According to r²SCAN, AlMgH$_5$ [P2$_1$/c, #14] has an average H$_2$ desorption energy for complete release of 0.42 eV per molecule and a relative mass loss Δm/m$_0$ on full H$_2$ removal of 8.95 %.

At the r²SCAN level, AgTlSe [P4/nmm, #129] shows a magnetization M of 0.00 μB per atom.

According to HSE, Ca2RuSbO7 [Imma] has a magnetization M of 0.00 μB per atom.

At the r²SCAN level, CrMg$_3$Se$_4$ [Pm$\bar{3}$m, #221] shows a magnetization M of 0.50 μB per atom.